Relaxed structures from a DFT study of interstitial H near the interface of nitrided SiO2 on Si(110)

They can include metastable forms and reference structures, such as a clean host or a free molecule. Learned potentials proposed many of the starting structures, and made any amorphous part.

A periodic cell (H5N8O68Si155, charge -1), relaxed in r2SCAN:
236
Lattice="10.8886 0 0 0 11.5491 0 -0.726 -0.4287 31.4864" pbc="T T T"
Si 1.323 7.773 0.536
Si 2.543 5.648 0.681
Si 7.75 1.774 0.864
Si 7.967 5.517 0.936
Si 6.675 7.495 0.919
Si 2.81 9.532 0.878
Si 6.539 11.34 0.921
Si 7.963 9.455 1.021
Si 1.251 11.35 0.971
Si 2.354 1.891 1.069
Si 1.085 3.863 1.081
Si 6.505 3.704 1.154
Si 10.782 7.616 2.597
Si 9.326 1.778 2.693
Si 3.832 5.715 2.721
Si 9.351 5.715 2.814
Si 5.304 7.541 2.842
Si 3.792 1.776 2.94
Si 10.609 3.752 2.922
Si 3.96 9.475 2.89
Si 9.358 9.496 2.892
Si 5.217 11.429 2.863
Si 10.735 11.415 2.869
Si 5.105 3.74 2.971
Si 1.133 7.591 4.647
Si 7.976 1.803 4.664
Si 2.491 5.675 4.667
Si 7.977 5.681 4.748
Si 2.516 9.488 4.748
Si 6.621 11.438 4.747
Si 1.151 3.728 4.784
Si 6.613 3.742 4.772
Si 6.612 7.578 4.785
Si 7.971 9.501 4.792
Si 1.157 11.422 4.813
Si 2.495 1.795 4.864
Si 9.311 1.81 6.63
Si 3.877 5.643 6.595
Si 10.677 7.595 6.619
Si 3.901 1.809 6.739
Si 5.266 3.736 6.698
Si 10.674 3.728 6.687
Si 9.329 5.661 6.675
Si 5.234 7.576 6.686
Si 3.88 9.507 6.674
Si 9.319 9.512 6.708
Si 5.255 11.427 6.685
Si 10.673 11.432 6.709
Si 2.491 5.632 8.489
Si 6.603 -0.11 8.628
Si 7.95 1.824 8.573
Si 1.161 3.708 8.583
Si 6.58 3.749 8.644
Si 7.969 5.653 8.603
Si 1.166 7.571 8.555
Si 6.625 7.584 8.598
Si 2.522 9.497 8.596
Si 7.965 9.515 8.629
Si 1.169 11.426 8.618
Si 2.535 1.799 8.656
Si -0.198 -0.121 10.535
Si 9.331 1.805 10.498
Si -0.191 3.729 10.511
Si 5.148 3.881 10.515
Si 9.332 5.66 10.531
Si 3.677 5.942 10.486
H 2.689 7.305 10.475
Si -0.188 7.577 10.504
Si 5.293 7.634 10.517
Si 3.889 9.516 10.517
Si 5.225 -0.091 10.555
Si 3.913 1.864 10.566
Si 9.332 9.499 10.554
Si 7.947 1.816 12.413
Si 1.157 3.701 12.444
Si 6.581 3.737 12.38
Si 1.162 7.576 12.442
Si 6.629 7.599 12.437
Si 2.531 9.5 12.442
Si 1.171 -0.126 12.457
Si 6.602 -0.106 12.481
Si 2.537 1.788 12.483
Si 2.488 5.635 12.475
Si 7.956 5.657 12.456
Si 7.975 9.523 12.493
Si -0.278 3.713 14.295
Si 5.238 3.706 14.307
Si 3.923 5.645 14.323
Si 5.258 7.602 14.348
Si -0.209 -0.111 14.369
Si 3.885 1.779 14.434
Si 9.28 1.778 14.35
Si 9.313 5.667 14.386
Si -0.214 7.601 14.374
Si 3.912 9.54 14.356
Si 9.331 9.528 14.428
Si 5.295 -0.12 14.465
Si 1.111 3.735 16.147
Si 6.586 3.692 16.203
Si 2.492 5.628 16.162
Si 1.266 7.614 16.21
Si 6.681 7.631 16.232
Si 1.08 -0.13 16.333
Si 2.42 1.815 16.309
Si 7.948 1.789 16.3
Si 7.914 5.641 16.298
Si 2.546 9.569 16.258
Si 8.069 9.52 16.427
Si 6.61 -0.164 16.479
Si 3.916 5.646 17.971
Si 5.217 7.569 18.011
Si 5.223 3.724 18.086
Si -0.162 3.779 18.077
Si 9.426 5.708 18.08
Si 0.002 7.507 18.142
Si 3.74 1.791 18.238
Si 9.323 1.877 18.198
Si 3.791 9.389 18.244
Si -0.261 -0.064 18.315
Si 5.081 -0.092 18.347
Si 9.478 9.382 18.383
O 0.948 3.976 19.305
O 6.32 4.024 19.323
H 8.46 1.949 19.414
O 3.2 5.832 19.448
O 5.932 7.469 19.493
O 2.757 8.912 19.463
O 0.712 0.233 19.614
O 9.052 5.946 19.702
N 0.651 7.093 19.766
O 8.622 9.036 19.764
O 5.621 0.411 19.884
N 3.151 1.43 19.907
Si 1.847 8.073 20.535
Si 1.651 1.053 20.633
Si 10.276 6.343 20.73
Si 4.606 1.297 20.84
Si 1.04 3.915 20.926
Si 5.991 4.049 20.915
Si 3.437 5.684 21.043
O 4.953 2.849 21.142
Si 5.907 7.143 21.067
O 0.881 2.343 21.285
N 5.181 5.554 21.348
Si 8.54 8.461 21.282
O 1.097 9.24 21.39
O 2.5 4.425 21.462
O 7.417 7.326 21.538
N -0.237 4.883 21.591
O 7.331 3.578 21.717
N 2.813 7.166 21.704
O 9.832 7.57 21.708
O 1.996 0.119 21.897
O 5.136 8.305 21.907
O 8.295 9.764 22.188
O 4.654 0.657 22.319
O 8.233 0.911 22.331
Si 1.699 10.225 22.513
Si 7.799 2.432 22.793
Si 3.792 8.13 22.789
O 3.066 9.548 23.062
Si 8.034 11.03 23.132
Si 10.001 4.507 23.153
O 9.174 3.1 23.366
O 8.975 5.659 23.641
Si 5.502 0.761 23.692
O 6.472 2.109 23.736
O 0.649 10.421 23.692
O 6.525 11.047 23.736
O 0.471 4.477 24.052
O 4.21 7.566 24.256
O 9.042 10.869 24.379
O 6.738 6.848 24.507
O 4.408 0.677 24.895
Si 8.15 6.167 24.942
Si -0.348 10.625 24.914
Si 5.321 6.976 25.28
Si 0.916 5.189 25.424
O 0.783 6.825 25.39
O 4.819 5.514 25.696
O 9.037 7.311 25.66
O 0.045 0.407 25.752
O 2.384 4.637 25.834
H 7.869 5.047 25.849
O -0.214 9.31 25.858
Si -0.376 7.724 26.146
Si 4.127 -0.077 26.302
O 4.946 10.101 26.29
O -0.25 4.76 26.466
Si 3.821 4.677 26.618
O 5.548 7.729 26.711
O 2.597 11.068 26.709
O 4.631 3.281 26.826
Si -0.445 0.802 27.242
O 8.958 0.158 27.384
Si 5.608 9.175 27.425
O 4.727 0.803 27.508
O -0.459 2.384 27.484
O 7.128 9.685 27.64
O -0.28 7.444 27.738
Si -0.2 3.934 27.838
Si 4.842 2.291 28.097
O 3.57 5.317 28.089
Si 1.884 10.734 28.144
O 0.603 0.148 28.299
O 1.474 9.19 28.392
Si 8.194 10.66 28.354
O 1.257 4.163 28.476
O 9.588 4.54 28.855
O 4.791 9.211 28.852
O 6.205 2.287 28.968
Si 0.686 7.874 28.959
O 9.335 9.722 29.005
O 3.633 2.696 29.071
Si 2.312 5.213 29.12
O 1.761 6.714 29.233
O 2.953 11.047 29.335
O 7.436 -0.01 29.476
O 8.603 2.382 29.784
Si 7.253 1.525 29.98
Si 3.987 9.997 30.043
Si 9.125 3.841 30.239
H 2.727 0.974 30.523
N -0.118 8.019 30.487
Si 9.665 9.339 30.539
Si 3.436 3.103 30.626
N 2.643 4.645 30.701
O 8.062 4.792 30.998
O 3.108 9.049 31.03
O 4.972 10.874 30.969
N 2.639 1.73 31.196
O -0.493 3.535 31.162
H 5.079 7.102 31.193
O 8.268 8.943 31.223
O -0.565 10.66 31.225
O 4.889 3.362 31.263

A periodic cell (H5N8O68Si155, charge -1), relaxed in r2SCAN:
236
Lattice="10.8886 0 0 0 11.5491 0 -0.726 -0.4287 31.4864" pbc="T T T"
Si 1.323 7.773 0.533
Si 2.544 5.649 0.684
Si 7.751 1.774 0.864
Si 7.966 5.516 0.937
Si 6.675 7.494 0.918
Si 2.811 9.532 0.877
Si 6.54 11.339 0.922
Si 7.964 9.454 1.022
Si 1.253 11.35 0.97
Si 2.357 1.891 1.07
Si 1.086 3.862 1.082
Si 6.506 3.703 1.153
Si 10.783 7.615 2.587
Si 9.328 1.78 2.691
Si 3.832 5.714 2.73
Si 9.351 5.717 2.814
Si 5.304 7.542 2.842
Si 3.792 1.775 2.942
Si 10.609 3.755 2.922
Si 3.961 9.477 2.889
Si 9.36 9.495 2.892
Si 5.22 11.43 2.865
Si 10.735 11.415 2.867
Si 5.107 3.739 2.97
Si 1.137 7.59 4.63
Si 7.983 1.809 4.664
Si 2.494 5.673 4.68
Si 7.98 5.686 4.749
Si 2.513 9.492 4.745
Si 6.628 11.444 4.747
Si 1.149 3.732 4.785
Si 6.618 3.744 4.767
Si 6.615 7.583 4.783
Si 7.976 9.503 4.795
Si 1.151 11.421 4.813
Si 2.489 1.794 4.863
Si 9.318 1.815 6.633
Si 3.876 5.652 6.619
Si 10.676 7.605 6.588
Si 3.895 1.805 6.734
Si 5.252 3.734 6.681
Si 10.682 3.739 6.696
Si 9.327 5.668 6.682
Si 5.231 7.582 6.677
Si 3.887 9.515 6.665
Si 9.306 9.51 6.724
Si 5.262 11.431 6.681
Si 10.668 11.429 6.713
Si 1.179 7.611 8.486
Si 1.15 -0.104 8.628
Si 2.514 1.819 8.645
Si 7.958 1.798 8.576
Si 1.157 3.747 8.606
Si 6.598 3.728 8.598
Si 2.51 5.676 8.552
Si 7.939 5.66 8.6
Si 6.593 7.591 8.6
Si 2.517 9.533 8.573
Si 6.611 11.413 8.623
Si 7.983 9.492 8.672
Si 9.34 1.776 10.497
Si -0.218 3.724 10.509
Si 5.231 3.748 10.514
Si 9.269 5.616 10.533
Si 3.864 5.673 10.484
H 0.99 5.967 10.496
Si -0.006 7.314 10.505
Si 5.23 7.59 10.515
Si 3.862 9.512 10.517
Si -0.229 11.377 10.535
Si 5.235 -0.119 10.553
Si 3.881 1.813 10.566
Si 9.412 9.368 10.555
Si 1.151 -0.105 12.448
Si 7.952 1.789 12.407
Si 1.153 3.743 12.419
Si 6.597 3.717 12.425
Si 2.503 5.682 12.404
Si 6.594 7.607 12.434
Si 6.608 -0.133 12.485
Si 2.515 1.81 12.493
Si 7.924 5.666 12.459
Si 1.177 7.623 12.511
Si 2.527 9.54 12.467
Si 7.991 9.503 12.45
Si 9.284 1.785 14.344
Si -0.272 3.725 14.284
Si 5.222 3.708 14.322
Si 3.918 5.656 14.292
Si -0.217 -0.112 14.364
Si 3.878 1.778 14.439
Si 9.309 5.675 14.379
Si -0.216 7.613 14.405
Si 5.251 7.608 14.356
Si 9.314 9.528 14.414
Si 3.917 9.55 14.366
Si 5.3 -0.114 14.469
Si 1.108 3.741 16.143
Si 2.497 5.627 16.144
Si 6.588 3.698 16.205
Si 1.273 7.613 16.226
Si 6.681 7.639 16.233
Si 1.071 -0.129 16.331
Si 2.412 1.815 16.309
Si 7.953 1.798 16.297
Si 7.915 5.649 16.297
Si 2.542 9.575 16.261
Si 8.07 9.525 16.425
Si 6.615 -0.155 16.479
Si 3.919 5.646 17.962
Si 5.214 7.572 18.009
Si 5.224 3.724 18.085
Si -0.163 3.782 18.075
Si 9.426 5.711 18.08
Si 3.738 1.793 18.236
Si 9.323 1.881 18.197
Si 0.005 7.506 18.15
Si 3.789 9.393 18.245
Si -0.264 -0.063 18.316
Si 5.082 -0.088 18.345
Si 9.479 9.382 18.382
O 0.945 3.977 19.303
O 6.32 4.021 19.323
H 8.459 1.952 19.411
O 3.199 5.831 19.439
O 5.928 7.472 19.491
O 2.755 8.914 19.463
O 0.713 0.234 19.612
O 9.052 5.945 19.703
N 0.65 7.092 19.772
O 8.622 9.034 19.762
O 5.623 0.414 19.883
N 3.151 1.431 19.906
Si 1.847 8.075 20.537
Si 1.652 1.053 20.631
Si 10.275 6.343 20.733
Si 4.606 1.298 20.84
Si 1.039 3.915 20.924
Si 5.99 4.049 20.915
Si 3.436 5.685 21.035
O 4.951 2.85 21.142
Si 5.906 7.143 21.065
O 0.882 2.343 21.284
N 5.179 5.555 21.343
Si 8.539 8.46 21.282
O 1.096 9.241 21.392
O 2.499 4.426 21.456
O 7.417 7.324 21.535
N -0.238 4.881 21.592
O 7.33 3.579 21.718
N 2.815 7.167 21.7
O 9.83 7.57 21.711
O 1.997 0.119 21.895
O 5.138 8.306 21.907
O 8.292 9.764 22.186
O 4.654 0.656 22.318
O 8.231 0.911 22.329
Si 1.701 10.226 22.513
Si 7.798 2.432 22.792
Si 3.793 8.13 22.787
O 3.067 9.547 23.061
Si 8.034 11.03 23.131
Si 10.001 4.505 23.155
O 9.173 3.099 23.366
O 8.975 5.657 23.642
Si 5.501 0.761 23.692
O 6.471 2.109 23.736
O 0.653 10.425 23.694
O 6.525 11.047 23.736
O 0.471 4.474 24.054
O 4.21 7.565 24.255
O 9.043 10.87 24.376
O 6.738 6.846 24.506
O 4.407 0.677 24.894
Si 8.15 6.167 24.943
Si -0.348 10.626 24.913
Si 5.322 6.976 25.279
Si 0.916 5.189 25.424
O 0.783 6.824 25.389
O 4.818 5.514 25.697
O 9.037 7.311 25.659
O 0.044 0.408 25.753
O 2.384 4.638 25.836
H 7.87 5.047 25.85
O -0.214 9.31 25.856
Si -0.376 7.724 26.145
Si 4.127 -0.076 26.301
O 4.945 10.101 26.29
O -0.249 4.761 26.469
Si 3.822 4.678 26.619
O 5.549 7.73 26.709
O 2.597 11.07 26.709
O 4.631 3.281 26.827
Si -0.444 0.803 27.243
O 8.958 0.159 27.386
Si 5.608 9.175 27.425
O 4.728 0.804 27.508
O -0.458 2.385 27.485
O 7.128 9.686 27.639
O -0.279 7.445 27.736
Si -0.199 3.934 27.841
Si 4.842 2.291 28.097
O 3.571 5.317 28.091
Si 1.884 10.735 28.145
O 0.603 0.149 28.3
O 1.475 9.19 28.391
Si 8.194 10.661 28.354
O 1.258 4.163 28.479
O 9.59 4.54 28.858
O 4.792 9.209 28.852
O 6.205 2.286 28.969
Si 0.687 7.875 28.957
O 9.335 9.722 29.005
O 3.634 2.696 29.072
Si 2.313 5.214 29.122
O 1.761 6.715 29.233
O 2.954 11.046 29.335
O 7.436 -0.01 29.476
O 8.604 2.382 29.784
Si 7.254 1.525 29.98
Si 3.989 9.995 30.043
Si 9.127 3.84 30.241
H 2.732 0.974 30.526
N -0.118 8.019 30.485
Si 9.665 9.339 30.539
Si 3.438 3.104 30.626
N 2.644 4.647 30.703
O 8.064 4.791 31
O 3.109 9.047 31.028
O 4.973 10.872 30.97
N 2.641 1.732 31.197
O -0.491 3.532 31.163
H 5.078 7.101 31.193
O 8.269 8.943 31.224
O -0.563 10.66 31.224
O 4.891 3.363 31.261

A periodic cell (H5N8O68Si155, charge -1), relaxed in r2SCAN:
236
Lattice="10.8886 0 0 0 11.5491 0 -0.726 -0.4287 31.4864" pbc="T T T"
Si 1.348 7.786 0.535
Si 2.571 5.664 0.668
Si 7.776 1.79 0.852
Si 8.004 5.534 0.936
Si 6.715 7.513 0.91
Si 2.838 9.543 0.877
Si 6.565 11.357 0.915
Si 7.993 9.479 1.02
Si 1.287 11.366 0.963
Si 2.396 1.905 1.07
Si 6.54 3.725 1.142
Si 1.119 3.873 1.079
Si 10.809 7.635 2.594
Si 9.357 1.797 2.681
Si 3.868 5.737 2.693
Si 9.384 5.735 2.816
Si 5.343 7.559 2.829
Si 3.835 1.797 2.938
Si 10.639 3.77 2.918
Si 4 9.491 2.882
Si 9.391 9.519 2.888
Si 5.256 11.447 2.863
Si 10.768 11.435 2.859
Si 5.142 3.764 2.958
Si 2.527 5.691 4.629
Si 1.177 7.611 4.631
Si 8.015 1.829 4.66
Si 8.01 5.705 4.748
Si 2.555 9.509 4.735
Si 1.183 3.751 4.777
Si 6.644 3.765 4.762
Si 6.646 7.605 4.775
Si 8.013 9.521 4.79
Si 1.207 11.445 4.793
Si 6.66 11.459 4.751
Si 2.533 1.822 4.855
Si 9.377 1.825 6.608
Si 3.904 5.674 6.564
Si 10.72 7.609 6.608
Si 3.933 1.831 6.729
Si 5.285 3.76 6.678
Si 10.718 3.759 6.688
Si 9.366 5.685 6.679
Si 5.262 7.598 6.673
Si 3.912 9.528 6.667
Si 9.374 9.539 6.7
Si 5.282 11.45 6.679
Si 10.727 11.45 6.683
Si 8.013 1.805 8.541
Si 2.54 5.676 8.459
Si 1.18 -0.092 8.616
Si 6.629 -0.1 8.615
Si 2.548 1.826 8.64
Si 6.66 3.734 8.576
Si 1.183 3.752 8.61
Si 7.99 5.68 8.598
Si 1.18 7.602 8.559
Si 6.65 7.62 8.576
Si 2.538 9.528 8.584
Si 8.011 9.537 8.605
Si 4.199 5.69 10.062
Si -0.193 -0.109 10.532
Si 5.243 -0.105 10.544
Si 9.337 1.812 10.501
Si -0.196 3.74 10.513
Si 5.305 3.702 10.467
Si 9.34 5.671 10.53
Si -0.188 7.59 10.497
Si 5.303 7.66 10.474
Si 3.875 9.526 10.52
Si 3.887 1.825 10.573
Si 9.339 9.517 10.552
H 3.131 5.633 11.373
Si 7.94 1.792 12.412
Si 6.595 3.729 12.421
Si 7.942 5.666 12.448
Si 6.59 7.594 12.434
Si 1.146 -0.124 12.465
Si 6.584 -0.126 12.488
Si 2.515 1.79 12.496
Si 1.074 3.668 12.484
Si 1.084 7.623 12.488
Si 2.513 9.503 12.451
Si 7.958 9.506 12.482
Si 2.266 5.637 12.724
Si 5.201 3.695 14.305
Si 10.544 3.677 14.323
Si 5.23 7.594 14.348
Si -0.242 -0.133 14.373
Si 9.231 1.743 14.376
Si 3.857 1.766 14.443
Si 3.899 5.646 14.376
Si 9.276 5.653 14.394
Si -0.267 7.597 14.405
Si 3.882 9.525 14.368
Si 9.279 9.521 14.442
Si 5.265 -0.137 14.468
Si 1.065 3.71 16.159
Si 6.547 3.673 16.206
Si 2.443 5.605 16.186
Si 1.231 7.596 16.224
Si 6.643 7.61 16.238
Si 1.046 -0.15 16.336
Si 2.384 1.796 16.313
Si 7.895 1.758 16.313
Si 7.875 5.622 16.304
Si 2.509 9.55 16.268
Si 8.022 9.504 16.441
Si 6.559 -0.189 16.493
Si 3.872 5.623 17.988
Si 5.178 7.544 18.014
Si 5.187 3.705 18.091
Si -0.202 3.753 18.092
Si 9.39 5.686 18.089
Si 3.706 1.775 18.242
Si 9.279 1.853 18.208
Si -0.037 7.487 18.153
Si -0.295 -0.082 18.317
Si 3.755 9.366 18.255
Si 5.035 -0.116 18.355
Si 9.442 9.366 18.391
O 0.916 3.952 19.313
O 6.291 4.01 19.322
H 8.419 1.911 19.426
O 3.169 5.811 19.469
O 5.91 7.438 19.487
O 2.726 8.882 19.472
O 0.683 0.221 19.611
O 9.016 5.925 19.711
N 0.617 7.071 19.771
O 8.591 9.026 19.776
O 5.585 0.389 19.887
N 3.12 1.424 19.913
Si 1.816 8.046 20.545
Si 1.621 1.038 20.634
Si 10.243 6.322 20.736
Si 4.577 1.284 20.844
Si 1.013 3.894 20.935
Si 5.97 4.034 20.916
O 4.933 2.833 21.143
Si 3.41 5.661 21.062
Si 5.878 7.127 21.065
O 0.85 2.322 21.294
Si 8.514 8.449 21.294
N 5.157 5.537 21.356
O 1.066 9.217 21.393
O 2.473 4.399 21.475
O 7.385 7.321 21.545
N -0.263 4.865 21.596
O 7.315 3.565 21.712
N 2.78 7.143 21.72
O 9.802 7.55 21.713
O 1.975 0.096 21.888
O 5.098 8.294 21.889
O 8.288 9.752 22.206
O 4.628 0.646 22.323
O 8.221 0.902 22.333
Si 1.67 10.207 22.51
Si 7.784 2.423 22.792
Si 3.766 8.118 22.79
O 3.035 9.532 23.065
Si 8.021 11.024 23.14
Si 9.985 4.497 23.163
O 9.155 3.092 23.373
Si 5.485 0.755 23.69
O 6.455 2.102 23.731
O 8.963 5.651 23.652
O 0.615 10.415 23.681
O 6.508 11.04 23.732
O 0.461 4.471 24.054
O 4.205 7.568 24.256
O 9.022 10.876 24.395
O 6.74 6.864 24.505
O 4.397 0.679 24.896
Si 8.144 6.173 24.95
Si -0.363 10.627 24.916
Si 5.323 6.984 25.278
Si 0.919 5.194 25.417
O 0.782 6.83 25.381
O 0.051 0.408 25.746
O 4.83 5.515 25.684
O 9.038 7.312 25.663
O 2.392 4.647 25.819
H 7.851 5.061 25.862
O -0.219 9.313 25.86
Si -0.374 7.726 26.146
Si 4.134 -0.075 26.305
O 4.964 10.109 26.288
O -0.239 4.768 26.469
Si 3.83 4.68 26.604
O 5.549 7.734 26.709
O 2.607 11.064 26.712
O 4.636 3.281 26.812
Si -0.433 0.806 27.237
O 8.969 0.163 27.38
Si 5.622 9.18 27.424
O 4.735 0.807 27.508
O -0.446 2.388 27.475
O 7.145 9.682 27.64
O -0.272 7.448 27.736
Si -0.18 3.935 27.836
Si 4.858 2.298 28.087
O 3.584 5.324 28.073
Si 1.894 10.737 28.147
O 0.614 0.155 28.296
O 1.486 9.192 28.39
Si 8.209 10.664 28.351
O 1.283 4.156 28.463
O 4.806 9.222 28.849
O 6.227 2.294 28.949
O 9.621 4.547 28.861
Si 0.698 7.877 28.956
O 9.357 9.732 29.001
O 3.658 2.709 29.067
Si 2.33 5.215 29.108
O 1.77 6.712 29.221
O 2.962 11.052 29.338
O 7.45 -0.003 29.469
O 8.622 2.392 29.773
Si 7.273 1.536 29.968
Si 4.005 10.006 30.043
Si 9.157 3.842 30.241
H 2.764 0.991 30.523
N -0.096 8.03 30.486
Si 9.696 9.358 30.535
Si 3.47 3.12 30.621
N 2.666 4.656 30.688
O 8.106 4.802 31.003
O 3.132 9.051 31.026
O 4.989 10.885 30.968
N 2.683 1.744 31.199
O 4.925 3.391 31.25
O -0.461 3.518 31.159
H 5.121 7.121 31.183
O 8.3 8.972 31.224
O -0.522 10.678 31.21

A periodic cell (H5N8O68Si155, net moment 1 μB), relaxed in r2SCAN:
236
Lattice="10.8886 0 0 0 11.5491 0 -0.726 -0.4287 31.4864" pbc="T T T"
Si 1.342 7.778 0.522
Si 2.561 5.654 0.66
Si 7.769 1.781 0.848
Si 7.986 5.525 0.924
Si 6.697 7.502 0.902
Si 2.828 9.537 0.867
Si 6.558 11.349 0.908
Si 7.979 9.464 1.009
Si 1.271 11.355 0.956
Si 2.376 1.896 1.057
Si 6.528 3.71 1.139
Si 1.106 3.868 1.071
Si 10.799 7.624 2.585
Si 9.344 1.784 2.676
Si 3.857 5.722 2.691
Si 9.372 5.722 2.804
Si 5.327 7.547 2.823
Si 3.818 1.782 2.927
Si 10.626 3.758 2.912
Si 3.986 9.481 2.876
Si 9.378 9.505 2.878
Si 5.243 11.435 2.856
Si 10.754 11.422 2.853
Si 5.128 3.747 2.954
Si 2.511 5.677 4.625
Si 1.161 7.596 4.627
Si 8.002 1.812 4.652
Si 7.999 5.689 4.737
Si 2.54 9.494 4.729
Si 6.648 11.444 4.741
Si 2.518 1.804 4.846
Si 1.172 3.735 4.769
Si 6.635 3.749 4.753
Si 6.637 7.588 4.765
Si 8 9.507 4.781
Si 1.189 11.427 4.789
Si 3.896 5.661 6.548
Si 9.358 1.808 6.606
Si 10.707 7.592 6.603
Si 3.919 1.814 6.721
Si 5.277 3.743 6.671
Si 10.707 3.741 6.683
Si 9.351 5.666 6.667
Si 5.254 7.588 6.661
Si 3.898 9.512 6.659
Si 9.355 9.519 6.695
Si 5.273 11.433 6.672
Si 10.711 11.432 6.683
Si 8.003 1.793 8.543
Si 2.531 5.662 8.451
Si 1.17 -0.109 8.612
Si 6.618 -0.116 8.611
Si 2.541 1.809 8.633
Si 1.18 3.733 8.6
Si 6.655 3.719 8.57
Si 7.987 5.667 8.593
Si 1.173 7.59 8.552
Si 6.644 7.605 8.567
Si 2.53 9.516 8.579
Si 7.999 9.523 8.608
Si 4.158 5.667 10.103
Si -0.193 -0.116 10.533
Si 5.241 -0.118 10.548
Si 9.335 1.805 10.497
Si -0.193 3.737 10.511
Si 5.305 3.687 10.474
Si 9.334 5.662 10.53
Si -0.19 7.582 10.501
Si 5.3 7.643 10.476
Si 3.869 9.512 10.515
Si 3.881 1.81 10.565
Si 9.334 9.509 10.551
H 3.107 5.64 11.377
Si 7.949 1.792 12.417
Si 6.604 3.728 12.424
Si 6.595 7.589 12.435
Si 1.153 -0.121 12.464
Si 6.59 -0.123 12.489
Si 2.525 1.792 12.502
Si 1.082 3.668 12.482
Si 7.952 5.666 12.453
Si 1.084 7.633 12.49
Si 2.522 9.508 12.456
Si 7.961 9.508 12.486
Si 2.269 5.65 12.745
Si 5.211 3.7 14.315
Si 10.555 3.687 14.332
Si -0.229 -0.124 14.378
Si 9.242 1.751 14.379
Si 3.916 5.654 14.382
Si 9.285 5.661 14.4
Si -0.261 7.609 14.418
Si 5.242 7.607 14.356
Si 3.894 9.537 14.372
Si 9.287 9.531 14.444
Si 5.28 -0.126 14.474
Si 3.866 1.771 14.451
Si 1.08 3.723 16.165
Si 6.561 3.688 16.215
Si 2.458 5.618 16.197
Si 1.246 7.612 16.231
Si 6.659 7.627 16.244
Si 1.057 -0.138 16.343
Si 2.396 1.808 16.322
Si 7.911 1.775 16.321
Si 7.889 5.636 16.312
Si 2.526 9.565 16.273
Si 8.04 9.519 16.448
Si 6.576 -0.174 16.499
Si 3.891 5.638 17.997
Si 5.194 7.56 18.023
Si 5.201 3.718 18.101
Si -0.187 3.769 18.099
Si 9.405 5.702 18.095
Si 9.294 1.869 18.216
Si -0.021 7.502 18.162
Si -0.284 -0.069 18.328
Si 3.718 1.788 18.252
Si 3.77 9.38 18.262
Si 5.049 -0.101 18.363
Si 9.457 9.378 18.402
O 0.931 3.966 19.313
O 6.305 4.023 19.325
H 8.429 1.934 19.429
O 3.18 5.826 19.468
O 5.925 7.453 19.492
O 2.732 8.895 19.466
O 0.699 0.234 19.613
O 9.029 5.942 19.711
N 0.63 7.084 19.775
O 8.601 9.034 19.776
O 5.6 0.407 19.888
N 3.132 1.431 19.915
Si 1.634 1.05 20.642
Si 1.828 8.062 20.551
Si 10.255 6.336 20.743
Si 4.59 1.296 20.851
Si 1.024 3.908 20.939
Si 5.981 4.046 20.923
O 4.938 2.849 21.138
Si 3.421 5.676 21.065
Si 5.891 7.14 21.073
O 0.86 2.336 21.291
Si 8.524 8.461 21.3
N 5.168 5.55 21.355
O 1.08 9.236 21.393
O 2.485 4.413 21.473
O 7.399 7.327 21.546
N -0.255 4.876 21.595
O 7.323 3.572 21.716
N 2.793 7.158 21.719
O 9.816 7.567 21.715
O 1.986 0.11 21.895
O 5.111 8.307 21.892
O 8.289 9.765 22.202
O 4.64 0.656 22.325
O 8.227 0.91 22.338
Si 1.682 10.22 22.518
Si 7.792 2.43 22.8
Si 3.778 8.13 22.796
O 3.048 9.544 23.068
Si 8.027 11.032 23.147
Si 9.992 4.504 23.165
O 9.164 3.1 23.375
O 8.971 5.66 23.647
Si 5.492 0.763 23.698
O 6.461 2.111 23.737
O 0.624 10.424 23.686
O 6.514 11.048 23.74
O 0.471 4.476 24.048
O 4.212 7.57 24.256
O 9.029 10.873 24.396
O 6.743 6.863 24.504
O 4.399 0.683 24.898
Si 8.15 6.176 24.949
Si -0.357 10.629 24.921
Si 5.327 6.981 25.279
Si 0.924 5.194 25.416
O 0.788 6.83 25.379
O 4.831 5.513 25.683
O 9.043 7.317 25.661
O 0.05 0.411 25.751
O 2.393 4.643 25.823
H 7.863 5.06 25.858
O -0.21 9.315 25.863
Si -0.368 7.727 26.143
Si 4.13 -0.076 26.303
O 4.949 10.102 26.284
O -0.241 4.768 26.461
Si 3.832 4.678 26.604
O 5.55 7.73 26.711
O 2.601 11.072 26.712
O 4.639 3.28 26.813
Si -0.437 0.81 27.24
O 8.964 0.166 27.383
Si 5.616 9.179 27.419
O 4.738 0.802 27.508
O -0.45 2.391 27.481
O 7.136 9.689 27.633
O -0.264 7.441 27.733
Si -0.187 3.94 27.831
Si 4.855 2.293 28.084
O 3.584 5.321 28.076
Si 1.887 10.741 28.146
O 0.607 0.155 28.302
Si 8.203 10.663 28.345
O 1.483 9.196 28.394
O 1.271 4.167 28.468
O 4.803 9.22 28.849
O 9.607 4.549 28.853
O 6.22 2.292 28.956
Si 0.701 7.875 28.951
O 9.346 9.724 28.996
O 3.65 2.702 29.062
Si 2.328 5.218 29.106
O 1.778 6.719 29.233
O 2.957 11.053 29.338
O 7.448 -0.009 29.473
O 8.619 2.387 29.777
Si 7.269 1.53 29.962
Si 3.999 10.005 30.036
Si 9.143 3.845 30.231
H 2.746 0.981 30.514
N -0.103 8.023 30.482
Si 9.682 9.345 30.527
Si 3.456 3.11 30.614
N 2.66 4.65 30.688
O 8.085 4.799 30.994
O 3.129 9.051 31.027
O 4.981 10.884 30.966
N 2.663 1.736 31.189
O -0.479 3.534 31.16
H 5.096 7.108 31.18
O 8.29 8.949 31.221
O -0.546 10.665 31.215
O 4.908 3.372 31.254
